DFT results

| formula | system | functional | remark | result |
|---|---|---|---|---|
| pristine (010) facet of Pnma NiSi (smallest lattice constant b) | C atom (in C2H5; bonded to 2 H and C, and to Si of the surface) of reacted AlEt3 (split into C4H10Al (on Ni) and C2H5 (on Si)), adsorption density 0.89 nm⁻² | RPBE ΔSCF on r2SCAN+rVV10 geometries | its lab check passed, but had no case like this; the thin slab distorts; the surface is metastable, as it has a lower form; other products may be lower | binding energy Eb of the carbon 1s level with respect to the Fermi energy after calibration to one experimental line 283.85 eV |
| adsorbate-free Mo (110) facet | C atom (bonded to 3 H and C) of intact adsorbed butanal, adsorption density 0.89 nm⁻² | RPBE ΔSCF on r2SCAN+rVV10 geometries | its lab check passed, but had no case like this; the hole is probably overscreened in this small cell | binding energy Eb of the carbon 1s level with respect to the Fermi energy after calibration to one experimental line 285.15 eV |
| hydroxylated α-Al2O3(0001), with 15.3 bridging OH per nm² | C atom (in C2H6Ga; bonded to 3 H and Ga; one of 2 alike) of the adsorbed product of the step O-H* + GaMe3 → O-GaMe2* + CH4, coverage 0.73 per nm² | r2SCAN ΔSCF on r2SCAN+rVV10 geometries | its lab check passed, but had no case like this; the product may have lower forms | C 1s XPS binding energy referred to the vacuum level of the surface before adsorption and calibrated to a single measured peak 288.22 eV |
| bare Ir(111) | C atom (bonded to 3 H and N; one of 3 alike) of intact adsorbed NMe3, coverage 0.98 per nm² | RPBE ΔSCF on r2SCAN+rVV10 geometries | its lab check passed, but had no case like this | binding energy Eb of the carbon 1s level with respect to the Fermi energy after calibration to one experimental line 285.27 eV |
| amorphous SiO2 with 4.1 OH per nm² | C atom (in C11H24HfN3; bonded to 3 H and N; one of 6 alike) of reacted HfCp(NMe2)3 (turned into C11H24HfN3 (with H from the slab, on O)), coverage 0.69 per nm² | r2SCAN ΔSCF on r2SCAN+rVV10 geometries | its lab check passed, but had no case like this; one small patch, and a learned potential made the glass; the surface is metastable, as it has a lower form; other products may be lower | C 1s XPS binding energy referred to the vacuum level of the surface before adsorption and calibrated to a single measured peak 290.43 eV |
| adsorbate-free W (110) facet | C atom (in C4H10AlO; bonded to H, O and 2 C) of reacted AlMe2(OiPr) (split into C4H10AlO (on W) and CH3 (on W)), adsorption density 0.88 nm⁻² | PBEsol ΔSCF on r2SCAN+rVV10 geometries | its lab check passed, but had no case like this; other products may be lower | binding energy Eb of the carbon 1s level with respect to the Fermi energy after calibration to one experimental line 286.59 eV |
| hydroxylated monoclinic HfO2(-111), with 2.3 terminal OH and 2.3 bridging OH per nm² | C atom (bonded to H and 2 C; one of 5 alike) of intact adsorbed benzaldehyde, coverage 0.76 per nm² | PBEsol ΔSCF on r2SCAN+rVV10 geometries | its lab check passed, but had no case like this | C 1s XPS binding energy referred to the vacuum level of the surface before adsorption and calibrated to a single measured peak 290.67 eV |
| β-Si3N4(0001) with 6.0 NH2 and 6.0 NH per nm² | C atom (in C3H7Cl2Si; bonded to 2 H and 2 C) of the adsorbed product of the step N-H* + Si(nPr)Cl3 → N-Si(nPr)Cl2* + HCl, coverage 0.67 per nm² | PBEsol ΔSCF on r2SCAN+rVV10 geometries | its lab check passed, but had no case like this; the product may have lower forms | C 1s XPS binding energy referred to the vacuum level of the surface before adsorption and calibrated to a single measured peak 289.10 eV |